1. BaMgSe2O8 [R-3, #148]: PBEsol effective mass of electrons 0.53 m0
2. Hf3Pt2PdZnIn2 [Amm2, #38], (010) surface plane, 6.4 Å film: HSE03 theoretical band gap E_g 0.00 eV